Computed values

Ni2HfGa in Fm-3m by RPBE + Boltzmann transport with electron-phonon scattering (remark: the same calculation in r2SCAN missed its lab check) → phonon contribution to the electrical resistivity at 295 K 60.4 μΩ·cm, electron mean free path at 295 K, ρλ/ρ$_{ph}$ 1.70 nm
bare a-InGaZnO$_{4}$ surface, C atom (bonded to 2 H, C and In; one of 2 alike) of intact adsorbed InEt3, surface coverage 0.86 nm⁻² by r2SCAN ΔSCF on r2SCAN+rVV10 geometries (remark: not checked against measurements; one small patch, and a learned potential made the glass; at best metastable, as a reacted form is lower) → core-level C 1s binding-energy shift (relative to C bonded to 2 H, C and In in gaseous InEt3) -0.10 eV, initial-state part of the C 1s shift (relative to C bonded to 2 H, C and In in gaseous InEt3) 0.79 eV, final-state (screening) part of the C 1s shift (relative to C bonded to 2 H, C and In in gaseous InEt3) -0.89 eV